First-principles data

Task: estimate the vdW-DF-cx result for the (101) surface of TiHg (P4/mmm) (14.4 Å film) (remark: doubtful).
Answer: work function φ 3.8 eV